Calculated properties

formula & system & method & remark & result \\
\hline
α-cristobalite SiO$_2$(101) with 4.9 Q3 silanols per nm² & etch step (*O)3SiF + HF(g) → (*O)2SiF2 + *OH (HF breaking the Si-O back bond), 1.63 nm² slab cell & ωB97M-V//r²SCAN+rVV10 with a CCSD(T) cluster correction & r2SCAN+rVV10 missed its lab check on barriers & reaction barrier with respect to the adsorbed reactant 1.71 eV; ΔE$_{TS}$ (relative to the separated reactants) 1.11 eV; barrier height for the reverse reaction 0.94 eV \\
(2×1)-reconstructed Si(100) surface with each dimer atom capped by a single F & etch step (*Si)SiF3 + H2O(g) → *SiH + SiF3(OH)(g) (H2O breaking the last Si-Si back bond; once the site has reacted with 2 F2), A$_{cell}$ = 1.18 nm² & HSE06-D3(BJ)//r²SCAN+rVV10 with a CCSD(T) cluster correction & r2SCAN+rVV10 missed its lab check on barriers; a higher saddle may lie on the way; the saddle covers only a later part of the step & reaction barrier measured from the adsorbed initial state 0.68 eV; ΔE$_{TS}$ vs. isolated reactants 0.37 eV; overall reaction barrier, taken as the greatest climb from any state to a later one on the energy profile including desorption 0.68 eV \\
Cu$_2$O(100) with 5.6 bridging OH/nm² (model of native copper oxide) & reaction C4H12NSi* + H2O → C4H13NOSi + H* at a full inhibitor layer of bis(dimethylamino)dimethylsilane (bound by SiMe2(NMe2)2 + H* → SiC4H12N* + C2H7N; 1.4 per nm²), in-plane cell area 1.43 nm² & rev-vdW-DF2//r²SCAN+rVV10 & r2SCAN+rVV10 missed its lab check on layers' densities and losses & energy barrier with respect to the adsorbed state 1.68 eV; saddle-point energy relative to the isolated reactants 1.12 eV; adsorbed-product state energy with respect to the isolated reactants -0.14 eV; overall reaction energy, separated reactants to separated products 0.78 eV; product desorption energy 0.91 eV \\
hydrogen-passivated (2×1) reconstruction of the germanium (001) surface, outside the reaction site & reaction PH3(g) → PH2* + H* (dissociative adsorption) at the two atoms of one dimer (bare Ge and bare Ge), in-plane supercell area 2.56 nm² & r²SCAN+rVV10 & this method missed its lab check on barriers & activation energy with respect to the adsorbed reactant 0.76 eV; energy of the transition state above the separated reactants -0.20 eV; reverse activation barrier E$_a$(rev) 1.53 eV \\
Ge monolayer on Si(001)-(2×1), bare except at the reaction site & reaction SiHCl* → Si* + HCl(g) (elimination from an adsorbed fragment; the group's Cl leaves with one of its own H atoms) bridging neighbouring atoms of two dimers in one row (Ge and Ge), in-plane supercell area 2.36 nm² & rev-vdW-DF2//r²SCAN+rVV10 & not checked against measurements; a lower path may exist; the products lie above the transition state; the saddle covers only part of the step & activation barrier from the start of the path 0.80 eV; energetic span of the reaction path, desorption included (largest rise from any state to a later one) 1.55 eV \\
amorphous HfO$_2$ with 6.7×10¹⁴ OH/cm² & reaction [C4H9O3P]H* + Hf(OtBu)4 → [C4H9O3P]Hf(OtBu)3* + tBuOH (Hf(OtBu)4 = tetrakis(tert-butoxo)hafnium) at a full inhibitor layer of butylphosphonic acid (bound by BuPO3H2 + OH* → PC4H10O3* + H2O; 3.3 per nm²), less one molecule per cell,, in-plane cell area 1.19 nm² & optB88-vdW//r²SCAN+rVV10 & not checked against measurements; crowded by its periodic images; one patch of a glass that a learned potential made & energy barrier with respect to the adsorbed state 0.84 eV \\
β-Si$_3$N$_4$(0001) (NH$_2$: 6.0/nm², NH: 6.0/nm²) & reaction N-SiH2I* + NH2 → N-SiHI* + NH3 (hydrogen abstraction by a radical; following N-H* + SiH2I2 → N-SiH2I* + HI; the grafted Si is bonded to one NH of the surface), A$_{cell}$ = 1.50 nm² & HSE06-D3(BJ)//r²SCAN+rVV10 with a ωB97M-V cluster correction & not checked against measurements & ΔE‡ relative to the adsorbed reactants 0.20 eV; ΔE$_{TS}$ (vs. separated reactants) -0.02 eV; reverse energy barrier from the product state before desorption 1.19 eV; overall barrier for reaction and desorption, taken as the largest uphill energy difference from any earlier to any later state 0.31 eV \\